Calculated properties

When Ag$_4$Ca [I4/m] is calculated with DFT-r2SCAN, the maximum ρλ over the transport axes is 12.8 ×10⁻¹⁶ Ω m².

We ran DFT-r2SCAN on MoTa$_7$ [C2/m] and found that its maximum ρλ over the transport axes is 9.09 ×10⁻¹⁶ Ω m².

When Al$_4$Ta$_5$ [P6$_3$/mcm] is calculated with DFT-r2SCAN, the maximum ρλ over the transport axes is 28.7 ×10⁻¹⁶ Ω m².

We ran DFT-r2SCAN on CdMg$_3$Ca$_2$ [P6$_3$/mmc] and found that its maximum ρλ over the transport axes is 19.8 ×10⁻¹⁶ Ω m².

We ran DFT-r2SCAN on Mg8PtIn5 [I-4m2] and found that its maximum ρλ over the transport axes is 20.3 ×10⁻¹⁶ Ω m².

We ran DFT-r2SCAN on Y2Ni4GaSn3 [P-4m2] and found that its maximum ρλ over the transport axes is 22.6 ×10⁻¹⁶ Ω m².

When Bi$_3$Ba$_2$ [Immm] is calculated with r²SCAN+rVV10, the maximum ρλ over the transport axes is 188 ×10⁻¹⁶ Ω m².

When Pb$_2$Rh [I4/mcm] is calculated with DFT-r2SCAN, the maximum ρλ over the transport axes is 20.7 ×10⁻¹⁶ Ω m².

We ran DFT-r2SCAN on Hf$_3$SrN$_4$ [P6$_3$/mmc] and found that its maximum ρλ over the transport axes is 24.5 ×10⁻¹⁶ Ω m².

We ran DFT-r2SCAN on MoW$_5$Ta$_2$ [Pbam] and found that its maximum ρλ over the transport axes is 14.3 ×10⁻¹⁶ Ω m².

When Zn$_5$Ni$_2$Ti$_4$ [P2/m] is calculated with DFT-r2SCAN, the maximum ρλ over the transport axes is 25.0 ×10⁻¹⁶ Ω m² and the spin polarization P of the electric current is -8 %.

When Ga$_8$Pt$_3$Y$_3$ [C2/m] is calculated with DFT-r2SCAN, the maximum ρλ over the transport axes is 45.5 ×10⁻¹⁶ Ω m².

When Al$_2$ZnRh [I$\bar{4}$m2] is calculated with DFT-r2SCAN, the maximum ρλ over the transport axes is 16.9 ×10⁻¹⁶ Ω m².

We ran DFT-r2SCAN on In$_2$Au$_5$Ca [Immm] and found that its maximum ρλ over the transport axes is 16.9 ×10⁻¹⁶ Ω m².

When Pt$_6$TiMg$_5$ [Immm] is calculated with DFT-r2SCAN, the maximum ρλ over the transport axes is 43.5 ×10⁻¹⁶ Ω m².

When AuSc$_2$As [Cmcm] is calculated with DFT-r2SCAN, the maximum ρλ over the transport axes is 109 ×10⁻¹⁶ Ω m².

When IrErGe [Pnma] is calculated with DFT-r2SCAN, the maximum ρλ over the transport axes is 41.3 ×10⁻¹⁶ Ω m².

When GaFeMn [Pnma] is calculated with DFT-r2SCAN, the maximum ρλ over the transport axes is 21.0 ×10⁻¹⁶ Ω m² and the spin polarization P of the electric current is 74 %.

We ran r²SCAN+rVV10 on ZrY$_2$Sb$_3$ [I4/mmm] and found that its maximum ρλ over the transport axes is 24.3 ×10⁻¹⁶ Ω m².

When GaPt$_2$Sc$_2$ [Immm] is calculated with DFT-r2SCAN, the maximum ρλ over the transport axes is 39.7 ×10⁻¹⁶ Ω m².

We ran DFT-r2SCAN on Ru$_{19}$Nd$_5$P$_{12}$ [P$\bar{6}$2m] and found that its maximum ρλ over the transport axes is 75.7 ×10⁻¹⁶ Ω m².

We ran DFT-r2SCAN on CuNi$_2$ [I4/mmm] and found that its maximum ρλ over the transport axes is 13.6 ×10⁻¹⁶ Ω m².

When Pt3Cd2Ga [R-3m] is calculated with DFT-r2SCAN, the maximum ρλ over the transport axes is 29.0 ×10⁻¹⁶ Ω m².

When Ta$_3$C [Pmmn] is calculated with DFT-r2SCAN, the maximum ρλ over the transport axes is 31.3 ×10⁻¹⁶ Ω m².

We ran r²SCAN+rVV10 on Pd3Au3Te8 [R-3m] and found that its maximum ρλ over the transport axes is 24.1 ×10⁻¹⁶ Ω m².

When Ga$_2$Ni$_4$La$_3$ [C2/m] is calculated with DFT-r2SCAN, the maximum ρλ over the transport axes is 26.0 ×10⁻¹⁶ Ω m².

When Pt2PdIn [P4/mmm] is calculated with DFT-r2SCAN, the maximum ρλ over the transport axes is 10.5 ×10⁻¹⁶ Ω m².

When AlGaFe$_2$ [I4/mmm] is calculated with DFT-r2SCAN, the maximum ρλ over the transport axes is 20.9 ×10⁻¹⁶ Ω m².

When VMnAl [P4/nmm] is calculated with DFT-r2SCAN, the maximum ρλ over the transport axes is 31.4 ×10⁻¹⁶ Ω m².

We ran DFT-r2SCAN on PdCoBa$_2$N [P4/mmm] and found that its maximum ρλ over the transport axes is 99.9 ×10⁻¹⁶ Ω m².

We ran DFT-r2SCAN on IrRh$_3$Nb$_4$ [Pmmm] and found that its maximum ρλ over the transport axes is 8.39 ×10⁻¹⁶ Ω m².

We ran DFT-r2SCAN on Zn$_4$PdNi$_2$ [I4/mmm] and found that its maximum ρλ over the transport axes is 17.8 ×10⁻¹⁶ Ω m².